Calculated properties

According to HSE, Pb₄Cd₂Se₅S [C2/m, no. 12] (remark: doubtful: it includes the strain energy of another functional's geometry) has an E_mix (ref. Pb₂CdS₃ and Pb₂CdSe₃, both Immm) of 1.025 meV/atom.

According to r²SCAN, Pb₂CdSeS₂ [C2/c, no. 15] (remark: doubtful: the cell and its end members may not have kept one structure) has an E_mix (ref. Pb₂CdS₃ and Pb₂CdSe₃, both Immm) of 2.982 meV/atom.

At the r²SCAN level, Pb₄Cd₂Se₃S₃ [C2, no. 5] (remark: doubtful: the cell and its end members may not have kept one structure) shows an E_mix (ref. Pb₂CdS₃ and Pb₂CdSe₃, both Immm) of 6.255 meV/atom.